Simulation summary

compound  space group  case  theory  remark  calculated band gap E_g [eV]  observed
orthorhombic CaZn4SeTe4  Imm2, No. 44  -  TASK  -  2.47  -
B5N4P  Imm2  -  r2SCAN+rVV10  -  0.70  -
orthorhombic TaNbAs2O10  Amm2, No. 38  -  r2SCAN+D3(BJ)  -  3.75  -
monoclinic MnSnNi10  C2/m, No. 12  -  DFT-HSE06  doubtful: the cell isn't fully relaxed  0.00  -
CuS  Pmmn  -  HSE06+D3(BJ)  -  0.00  -
KLi2As  R3m  on the lattice of KLi2P  DFT-PBEsol  -  0.16  -
AlPO4  Cmcm  -  DFT-HSE06  -  7.24  AlPO4 (phase not stated): optical gap 8.1 eV
trigonal Ga2AlNP2  P3m1, No. 156  biaxially strained by +3% in the (0001) plane, cell otherwise fixed  TM  -  0.00  -
tetragonal Ga2AlAsSb2  I-4m2, No. 119  -  DFT-HSE06  -  0.00  -
orthorhombic Sn2HfSiO8  Cmmm, No. 65  same cell size and shape as Sn2GeSiO8  DFT-PBEsol  -  2.89  -
tetragonal TaAlC2  P4/mmm, No. 123  -  r2SCAN-L  -  0.00  -
monoclinic Mg2Sb2O7  C2/m, No. 12  -  DFT-HSE06  -  4.23  -